Calculations on Cd₂SSe in No. 156 (P3m1 configuration, 17% heteroatomic pairs) with r²SCAN yield a calculated band gap of 1.18 eV.